Calculated properties

Sb8Se6Te5S, 2D sheet, both in-plane lattice constants changed by +3%; HSE06@PBE (remark: doubtful); EA: 4.00 eV
PtAu (Pm-3m); EAM (force field); Voigt–Reuss–Hill shear modulus: 32.57 GPa; E_VRH: 93.22 GPa; relative energy E_rel vs. the CuPt-type polymorph: -28.92 meV/atom
ScGa3Al2N6 (P3m1), at 8 GPa; GGA-PBEsol; computed energy band gap: 2.70 eV
ZnAl (Cm), +1% biaxial strain parallel to (001); GGA-PBE; mean density of states in a window of roughly ±0.2 eV centred on EF: 0.312 states/eV per atom; strain energy: 0.294 meV/atom; mean in-plane stress (negative in compression): 0.501 GPa